DFT results

PbTi2O6 (space group P-31m) by HSE06, on the structure from B3LYP → electronic permittivity in HSE06 5.94